First-principles data

C16H17NO4SZn (P21, no. 4)
functional: r2SCAN+rVV10
stiffness coefficient c44: 4.4 GPa
stiffness coefficient c55: 6.3 GPa
stiffness coefficient c66: 5.6 GPa
stiffness coefficient c15: -2.7 GPa
stiffness coefficient c25: 3.4 GPa
stiffness coefficient c35: -4.3 GPa

Y2ScIr2 (C2/m, no. 12)
functional: r²SCAN
stiffness coefficient c44: 39.9 GPa
stiffness coefficient c55: 37.9 GPa
stiffness coefficient c66: 35.2 GPa
stiffness coefficient c15: 4.3 GPa
stiffness coefficient c25: -6.1 GPa
stiffness coefficient c35: -5.3 GPa

AgCrOF4 (P-1, no. 2)
functional: r2SCAN+U
stiffness coefficient c11: 287 GPa
stiffness coefficient c12: 34.0 GPa
stiffness coefficient c13: 33.6 GPa
stiffness coefficient c22: 57.1 GPa
stiffness coefficient c23: 41.6 GPa
stiffness coefficient c33: 72.0 GPa

Zr2Co2Si (Cmmm)
functional: r²SCAN
stiffness coefficient c44: 34.3 GPa
stiffness coefficient c55: 59.8 GPa
stiffness coefficient c66: 70.2 GPa

Sc4CoRh3 (Pmmm)
functional: r²SCAN
stiffness coefficient c11: 236 GPa
stiffness coefficient c12: 93.0 GPa
stiffness coefficient c13: 89.8 GPa
stiffness coefficient c22: 213 GPa
stiffness coefficient c23: 94.0 GPa
stiffness coefficient c33: 212 GPa

La3YP4 (P2/c, no. 13)
functional: r2SCAN+rVV10
stiffness coefficient c11: 146 GPa
stiffness coefficient c12: 42.1 GPa
stiffness coefficient c13: 54.6 GPa
stiffness coefficient c22: 145 GPa
stiffness coefficient c23: 54.6 GPa
stiffness coefficient c33: 132 GPa

Ba3La7Cr7Ti3O30 (P1)
functional: r2SCAN+U
stiffness coefficient c24: -3.2 GPa
stiffness coefficient c25: 3.1 GPa
stiffness coefficient c26: 0.4 GPa
stiffness coefficient c34: 0.7 GPa
stiffness coefficient c35: -1.7 GPa
stiffness coefficient c36: -0.1 GPa

C7H4FeN3O2S2 (P-1)
functional: r2SCAN+rVV10
stiffness coefficient c45: -1.1 GPa
stiffness coefficient c46: -0.6 GPa
stiffness coefficient c56: -0.8 GPa